InGaAlP₃ (Imm2)
functional: MACE-MPA-0 (machine-learned potential)
shear modulus (Hill average): 39.67 GPa
Young's modulus (Hill average): 102.6 GPa
Poisson's ratio (Hill average): 0.293
Vickers hardness (empirical estimate): 5.989 GPa
longitudinal speed of sound in a polycrystal: 6.040 km/s
transverse speed of sound in a polycrystal: 3.266 km/s

Mn₂ZrPbO₆ (R3)
functional: MACE-MPA-0 (machine-learned potential)
shear modulus (Hill average): 44.48 GPa
Young's modulus (Hill average): 118.6 GPa
elastic constant C11: 211.9 GPa
elastic constant C12: 106.7 GPa
elastic constant C13: 70.80 GPa
elastic constant C33: 163.8 GPa